Relaxed structures from a DFT study of the reaction ZnEt* → Zn* + Et* (further dissociation; following ZnEt2 → ZnEt* + Et*; the grafted Zn is bonded to three Rh of the surface) on bare Rh(111)

They can include metastable forms and reference structures, such as a clean host or a free molecule. Learned potentials proposed many of the starting structures, and made any amorphous part.

A slab (C4H10Rh64Zn, net moment 1.1 μB), relaxed in r2SCAN+rVV10 with the first 32 atoms held:
79
Lattice="10.7142 0 0 -5.3571 9.2788 0 0 0 25" pbc="T T F"
Rh 0 1.546 6
Rh 2.679 1.546 6
Rh 5.357 1.546 6
Rh 8.036 1.546 6
Rh -1.339 3.866 6
Rh 1.339 3.866 6
Rh 4.018 3.866 6
Rh 6.696 3.866 6
Rh -2.679 6.186 6
Rh 0 6.186 6
Rh 2.679 6.186 6
Rh 5.357 6.186 6
Rh -4.018 8.506 6
Rh -1.339 8.506 6
Rh 1.339 8.506 6
Rh 4.018 8.506 6
Rh 1.339 0.773 8.187
Rh 4.018 0.773 8.187
Rh 6.696 0.773 8.187
Rh 9.375 0.773 8.187
Rh 0 3.093 8.187
Rh 2.679 3.093 8.187
Rh 5.357 3.093 8.187
Rh 8.036 3.093 8.187
Rh -1.339 5.413 8.187
Rh 1.339 5.413 8.187
Rh 4.018 5.413 8.187
Rh 6.696 5.413 8.187
Rh -2.679 7.732 8.187
Rh 0 7.732 8.187
Rh 2.679 7.732 8.187
Rh 5.357 7.732 8.187
Rh 2.683 0.005 10.347
Rh 5.357 0.004 10.346
Rh 8.032 -0.001 10.341
Rh 10.712 0 10.343
Rh -1.337 2.323 10.331
Rh 1.343 2.323 10.338
Rh 4.017 2.329 10.341
Rh 6.692 2.321 10.336
Rh 0.006 4.642 10.347
Rh 8.029 4.64 10.345
Rh -1.339 6.963 10.342
Rh 1.344 6.951 10.338
Rh 4.017 6.958 10.34
Rh 6.69 6.954 10.348
Rh 2.688 4.636 10.352
Rh 5.348 4.633 10.351
Rh 0.001 1.548 12.496
Rh 2.675 1.548 12.494
Rh 5.341 1.556 12.498
Rh 8.059 1.557 12.494
Rh -1.341 3.869 12.503
Rh 1.329 3.867 12.496
Rh 6.704 3.863 12.501
Rh -2.674 6.189 12.501
Rh -0.006 6.193 12.502
Rh 2.67 6.197 12.498
Rh 5.364 6.191 12.503
Rh -4.016 8.508 12.502
Rh -1.34 8.505 12.512
Rh 1.335 8.496 12.526
Rh 4.018 8.515 12.503
Rh 4.014 3.878 12.633
Zn 6.715 0.741 14.55
C 3.968 3.964 14.706
H 4.798 3.326 15.026
H 3.029 3.483 15
H 5.003 5.869 14.96
H 3.232 5.996 14.995
C 4.081 5.357 15.279
H 7.083 3.536 15.644
H 8.601 2.714 15.948
C 7.576 2.822 16.313
C 6.848 1.482 16.361
H 4.105 5.329 16.378
H 5.831 1.585 16.749
H 7.371 0.759 16.992
H 7.627 3.29 17.302

A slab (C4H10Rh64Zn, net moment 1.9 μB), relaxed in r2SCAN+rVV10 with the first 32 atoms held:
79
Lattice="10.7142 0 0 -5.3571 9.2788 0 0 0 25" pbc="T T F"
Rh 0 1.546 6
Rh 2.679 1.546 6
Rh 5.357 1.546 6
Rh 8.036 1.546 6
Rh -1.339 3.866 6
Rh 1.339 3.866 6
Rh 4.018 3.866 6
Rh 6.696 3.866 6
Rh -2.679 6.186 6
Rh 0 6.186 6
Rh 2.679 6.186 6
Rh 5.357 6.186 6
Rh -4.018 8.506 6
Rh -1.339 8.506 6
Rh 1.339 8.506 6
Rh 4.018 8.506 6
Rh 1.339 0.773 8.187
Rh 4.018 0.773 8.187
Rh 6.696 0.773 8.187
Rh 9.375 0.773 8.187
Rh 0 3.093 8.187
Rh 2.679 3.093 8.187
Rh 5.357 3.093 8.187
Rh 8.036 3.093 8.187
Rh -1.339 5.413 8.187
Rh 1.339 5.413 8.187
Rh 4.018 5.413 8.187
Rh 6.696 5.413 8.187
Rh -2.679 7.732 8.187
Rh 0 7.732 8.187
Rh 2.679 7.732 8.187
Rh 5.357 7.732 8.187
Rh 2.685 0.004 10.344
Rh 5.365 0.001 10.349
Rh 10.706 0.002 10.344
Rh 1.337 2.321 10.335
Rh 6.692 2.318 10.341
Rh 9.368 2.315 10.344
Rh 0.002 4.642 10.342
Rh 2.685 4.637 10.346
Rh 8.03 4.636 10.343
Rh -1.341 6.961 10.337
Rh 4.012 6.956 10.339
Rh 6.694 6.951 10.344
Rh 8.024 0 10.351
Rh 4.023 2.324 10.352
Rh 5.351 4.629 10.353
Rh 1.342 6.964 10.353
Rh 0.002 1.541 12.504
Rh 2.668 1.544 12.49
Rh 8.035 1.509 12.515
Rh 5.356 1.552 12.496
Rh -1.299 3.889 12.518
Rh 1.336 3.857 12.486
Rh 6.669 3.884 12.515
Rh -2.681 6.189 12.503
Rh -0.007 6.187 12.488
Rh 2.681 6.188 12.492
Rh 5.359 6.194 12.492
Rh -4.02 8.506 12.5
Rh -1.351 8.503 12.495
Rh 4.022 8.501 12.492
Rh 4 3.87 12.642
Rh 1.321 8.498 12.641
Zn 8.073 3.1 14.446
C 3.905 3.911 14.718
C 1.177 8.382 14.712
H 2.967 5.869 14.909
H 3.733 2.874 15.026
H 4.912 4.206 15.03
H 1.043 7.323 14.957
H -0.924 8.899 14.985
H 5.534 1.006 15.076
H 1.836 4.506 15.052
H 2.166 8.696 15.064
C 2.854 4.838 15.286
C 0.073 9.219 15.321
H 2.935 4.903 16.381
H 0.079 9.137 16.418

A slab (C4H10Rh64Zn, net moment 1.8 μB), relaxed in r2SCAN+rVV10 with the first 32 atoms held:
79
Lattice="10.7142 0 0 -5.3571 9.2788 0 0 0 25" pbc="T T F"
Rh 0 1.546 6
Rh 2.679 1.546 6
Rh 5.357 1.546 6
Rh 8.036 1.546 6
Rh -1.339 3.866 6
Rh 1.339 3.866 6
Rh 4.018 3.866 6
Rh 6.696 3.866 6
Rh -2.679 6.186 6
Rh 0 6.186 6
Rh 2.679 6.186 6
Rh 5.357 6.186 6
Rh -4.018 8.506 6
Rh -1.339 8.506 6
Rh 1.339 8.506 6
Rh 4.018 8.506 6
Rh 1.339 0.773 8.187
Rh 4.018 0.773 8.187
Rh 6.696 0.773 8.187
Rh 9.375 0.773 8.187
Rh 0 3.093 8.187
Rh 2.679 3.093 8.187
Rh 5.357 3.093 8.187
Rh 8.036 3.093 8.187
Rh -1.339 5.413 8.187
Rh 1.339 5.413 8.187
Rh 4.018 5.413 8.187
Rh 6.696 5.413 8.187
Rh -2.679 7.732 8.187
Rh 0 7.732 8.187
Rh 2.679 7.732 8.187
Rh 5.357 7.732 8.187
Rh 2.685 0.002 10.343
Rh 10.704 0 10.348
Rh 1.339 2.318 10.333
Rh 6.693 2.317 10.338
Rh 9.369 2.316 10.344
Rh 0.004 4.641 10.343
Rh 2.686 4.636 10.348
Rh 5.35 4.629 10.347
Rh 8.029 4.637 10.342
Rh -1.339 6.958 10.338
Rh 4.013 6.958 10.337
Rh 6.694 6.95 10.345
Rh 5.363 0.002 10.353
Rh 8.023 0.001 10.353
Rh 4.023 2.321 10.35
Rh 1.343 6.966 10.356
Rh 0.005 1.544 12.501
Rh 2.672 1.537 12.489
Rh 5.357 1.546 12.501
Rh 8.034 1.525 12.513
Rh -1.298 3.888 12.517
Rh 1.335 3.858 12.486
Rh 6.656 3.885 12.507
Rh -2.678 6.189 12.506
Rh -0.006 6.19 12.492
Rh 2.678 6.179 12.488
Rh 5.358 6.19 12.49
Rh -4.014 8.503 12.502
Rh -1.344 8.502 12.493
Rh 4.022 8.503 12.498
Rh 4 3.861 12.64
Rh 1.341 8.499 12.647
Zn 8.04 3.173 14.443
C 3.81 3.806 14.708
C 1.333 8.381 14.724
H 2.899 3.234 14.921
H 2.917 5.769 14.966
H 0.978 7.37 14.953
H 3.486 8.077 14.965
H 0.562 9.09 15.042
H 4.671 3.223 15.052
H 4.679 5.747 15.167
H 8.3 0.44 15.302
C 3.761 5.175 15.346
C 2.662 8.666 15.394
H 3.625 5.098 16.434
H 2.62 8.417 16.464

A slab (C4H10Rh64Zn, net moment 1.8 μB), relaxed in r2SCAN+rVV10 with the first 32 atoms held:
79
Lattice="10.7142 0 0 -5.3571 9.2788 0 0 0 25" pbc="T T F"
Rh 0 1.546 6
Rh 2.679 1.546 6
Rh 5.357 1.546 6
Rh 8.036 1.546 6
Rh -1.339 3.866 6
Rh 1.339 3.866 6
Rh 4.018 3.866 6
Rh 6.696 3.866 6
Rh -2.679 6.186 6
Rh 0 6.186 6
Rh 2.679 6.186 6
Rh 5.357 6.186 6
Rh -4.018 8.506 6
Rh -1.339 8.506 6
Rh 1.339 8.506 6
Rh 4.018 8.506 6
Rh 1.339 0.773 8.187
Rh 4.018 0.773 8.187
Rh 6.696 0.773 8.187
Rh 9.375 0.773 8.187
Rh 0 3.093 8.187
Rh 2.679 3.093 8.187
Rh 5.357 3.093 8.187
Rh 8.036 3.093 8.187
Rh -1.339 5.413 8.187
Rh 1.339 5.413 8.187
Rh 4.018 5.413 8.187
Rh 6.696 5.413 8.187
Rh -2.679 7.732 8.187
Rh 0 7.732 8.187
Rh 2.679 7.732 8.187
Rh 5.357 7.732 8.187
Rh 5.365 0.002 10.344
Rh 8.027 0 10.349
Rh 1.336 2.316 10.334
Rh 4.019 2.325 10.345
Rh 6.693 2.321 10.334
Rh 9.368 2.314 10.34
Rh 0 4.645 10.344
Rh 2.684 4.635 10.346
Rh 5.349 4.632 10.35
Rh 8.031 4.638 10.341
Rh -1.344 6.961 10.342
Rh 1.342 6.963 10.347
Rh 4.012 6.954 10.342
Rh 6.695 6.952 10.344
Rh 5.351 9.278 10.346
Rh -2.666 9.274 10.366
Rh -0.007 1.538 12.504
Rh 8.027 1.503 12.512
Rh 2.657 1.553 12.488
Rh 5.355 1.593 12.478
Rh -1.305 3.879 12.518
Rh 1.34 3.851 12.485
Rh 6.672 3.889 12.511
Rh -2.692 6.182 12.499
Rh 0 6.155 12.486
Rh 2.686 6.186 12.495
Rh 5.352 6.197 12.494
Rh -4.029 8.504 12.501
Rh -1.346 8.527 12.547
Rh 3.996 8.497 12.5
Rh 4.003 3.87 12.642
Rh 1.291 8.502 12.62
Zn 8.06 3.073 14.445
C 0.158 8.459 14.39
H -0.984 8.66 14.367
C 4.032 3.846 14.72
H 0.065 6.293 14.763
H 5.868 0.093 14.887
H 3.985 2.79 15.006
H 5.018 4.236 14.996
H 2.955 5.699 15.025
H 1.93 4.256 15.109
C 0.353 7.234 15.266
C 2.922 4.651 15.354
H 1.397 7.134 15.562
H -0.264 7.294 16.171
H 3.015 4.657 16.45

A slab (C4H10Rh64Zn, net moment 2.1 μB), relaxed in r2SCAN+rVV10 with the first 32 atoms held:
79
Lattice="10.7142 0 0 -5.3571 9.2788 0 0 0 25" pbc="T T F"
Rh 0 1.546 6
Rh 2.679 1.546 6
Rh 5.357 1.546 6
Rh 8.036 1.546 6
Rh -1.339 3.866 6
Rh 1.339 3.866 6
Rh 4.018 3.866 6
Rh 6.696 3.866 6
Rh -2.679 6.186 6
Rh 0 6.186 6
Rh 2.679 6.186 6
Rh 5.357 6.186 6
Rh -4.018 8.506 6
Rh -1.339 8.506 6
Rh 1.339 8.506 6
Rh 4.018 8.506 6
Rh 1.339 0.773 8.187
Rh 4.018 0.773 8.187
Rh 6.696 0.773 8.187
Rh 9.375 0.773 8.187
Rh 0 3.093 8.187
Rh 2.679 3.093 8.187
Rh 5.357 3.093 8.187
Rh 8.036 3.093 8.187
Rh -1.339 5.413 8.187
Rh 1.339 5.413 8.187
Rh 4.018 5.413 8.187
Rh 6.696 5.413 8.187
Rh -2.679 7.732 8.187
Rh 0 7.732 8.187
Rh 2.679 7.732 8.187
Rh 5.357 7.732 8.187
Rh 0 0.002 10.333
Rh 2.689 0.008 10.339
Rh 8.03 0.012 10.348
Rh 1.345 2.321 10.344
Rh 6.695 2.315 10.339
Rh 9.361 2.313 10.344
Rh 2.685 4.639 10.347
Rh 5.35 4.631 10.343
Rh 8.03 4.64 10.339
Rh -1.336 6.965 10.338
Rh 4.012 6.963 10.33
Rh 6.694 6.954 10.34
Rh 5.358 0.009 10.355
Rh 4.025 2.327 10.352
Rh -0.012 4.639 10.384
Rh 1.339 6.965 10.355
Rh 0.039 1.527 12.487
Rh 2.683 1.554 12.499
Rh 5.36 1.598 12.517
Rh 1.351 3.873 12.492
Rh 6.668 3.89 12.469
Rh -2.68 6.192 12.493
Rh -0.002 6.192 12.511
Rh 2.678 6.194 12.496
Rh 5.359 6.199 12.488
Rh -4.016 8.5 12.493
Rh -1.384 8.479 12.512
Rh 1.394 8.506 12.522
Rh 4.029 8.511 12.482
Rh 8.069 1.581 12.615
Rh -1.323 3.86 12.556
Rh 4.014 3.893 12.649
C 8.639 2.513 14.408
H -1.639 3.581 14.396
Zn -0.02 9.251 14.427
C 3.941 4.005 14.721
H -0.15 1.539 14.808
H 7.675 2.683 14.903
H 2.974 5.95 14.935
H 3.072 3.405 15.011
H 4.743 6.008 15.033
H 4.845 3.485 15.055
C 9.571 1.675 15.269
C 3.863 5.404 15.29
H 9.156 0.68 15.44
H -0.969 2.155 16.241
H 3.795 5.379 16.387
